Calculated properties

Task: estimate the r2SCAN result for a neutral Au-on-Nb antisite (site 2 of 3) in Nb7Au [P4/mmm] (32-atom cell).
Answer: average outward breathing displacement of the defect's nearest neighbours 0.012 Å and maximum host-atom displacement Δr$_{max}$ 0.097 Å

Task: estimate the r2SCAN result for a neutral carbon-site vacancy (site 1 of 3) in NbTi$_{5}$C$_{6}$ [#164] (48 atoms per supercell).
Answer: average outward breathing displacement of the defect's nearest neighbours 0.083 Å and maximum host-atom displacement Δr$_{max}$ 0.086 Å

Q: What does r2SCAN give for a neutral In vacancy (site 5 of 5) in Pd2Ni2AgIn5 [P3m1] (30-atom cell)?
A: The average outward breathing displacement of the defect's nearest neighbours is -0.086 Å and the maximum host-atom displacement Δr$_{max}$ is 0.237 Å.

Q: What does r2SCAN give for a neutral silicon-site vacancy (site 3 of 6) in Sn$_{2}$Si$_{6}$C$_{5}$Ge$_{3}$ [#6] (32 atoms per supercell)?
A: The average outward breathing displacement of the defect's nearest neighbours is 0.047 Å and the maximum host-atom displacement Δr$_{max}$ is 1.853 Å.

Task: estimate the r2SCAN result for a neutral sulfur-site vacancy (site 1 of 4) in KV$_{5}$S$_{8}$ [#12] (28 atoms per supercell).
Answer: average outward breathing displacement of the defect's nearest neighbours 0.120 Å and maximum host-atom displacement Δr$_{max}$ 0.176 Å

Q: What does PBEsol give for a neutral Al-on-Cu antisite in Ru2CuAl3 [P4/mmm] (24-atom cell)?
A: The average outward breathing displacement of the defect's nearest neighbours is 0.023 Å and the maximum host-atom displacement Δr$_{max}$ is 0.115 Å.

Q: What does r2SCAN give for a neutral Te-on-Cd antisite (next to 1 Se and 3 Te) in MgCd3SeTe3 [P3m1] (32-atom cell)?
A: The average outward breathing displacement of the defect's nearest neighbours is 0.139 Å and the maximum host-atom displacement Δr$_{max}$ is 0.405 Å.

Task: estimate the PBEsol result for neutral antisite iron on the niobium sublattice in Nb$_{2}$Fe [#139] (27 atoms per supercell).
Answer: average outward breathing displacement of the defect's nearest neighbours -0.038 Å and maximum host-atom displacement Δr$_{max}$ 0.115 Å

Q: What does r2SCAN give for neutral antisite titanium on the indium sublattice in TiCu$_{9}$In$_{2}$ [#12] (36 atoms per supercell)?
A: The average outward breathing displacement of the defect's nearest neighbours is -0.055 Å and the maximum host-atom displacement Δr$_{max}$ is 0.329 Å.

Task: estimate the HSE06 result for a neutral lutetium-site vacancy (site 2 of 2) in Lu$_{2}$TaNbO$_{8}$ [#3] (24 atoms per supercell).
Answer: average outward breathing displacement of the defect's nearest neighbours 0.151 Å and maximum host-atom displacement Δr$_{max}$ 0.312 Å

Task: estimate the r2SCAN result for a neutral Zr vacancy (site 1 of 2) in Hf3Zr2CN4 [R3m] (30-atom cell).
Answer: average outward breathing displacement of the defect's nearest neighbours 0.069 Å and maximum host-atom displacement Δr$_{max}$ 0.088 Å

Q: What does r2SCAN give for a neutral arsenic-site vacancy in InAl$_{4}$P$_{4}$As [#160] (40 atoms per supercell)?
A: The average outward breathing displacement of the defect's nearest neighbours is -0.183 Å and the maximum host-atom displacement Δr$_{max}$ is 0.341 Å.

Q: What does r2SCAN give for neutral antisite germanium on the calcium sublattice in Ca$_{4}$GeSe$_{5}$ [#79] (30 atoms per supercell)?
A: The average outward breathing displacement of the defect's nearest neighbours is -0.016 Å and the maximum host-atom displacement Δr$_{max}$ is 0.186 Å.

Task: estimate the r2SCAN result for a neutral Fe-on-Ga antisite in Sc3FeGa3Sn2 [P-62m] (27-atom cell) (remark: doubtful).
Answer: average outward breathing displacement of the defect's nearest neighbours -0.013 Å and maximum host-atom displacement Δr$_{max}$ 0.120 Å

Task: estimate the PBEsol result for a neutral gold-site vacancy in KAuC$_{2}$ [#123] (32 atoms per supercell).
Answer: average outward breathing displacement of the defect's nearest neighbours -0.015 Å and maximum host-atom displacement Δr$_{max}$ 0.117 Å

Task: estimate the r2SCAN result for a neutral gold-site vacancy (site 4 of 5) in CrAu$_{12}$In$_{3}$ [#123] (32 atoms per supercell).
Answer: average outward breathing displacement of the defect's nearest neighbours -0.053 Å and maximum host-atom displacement Δr$_{max}$ 0.120 Å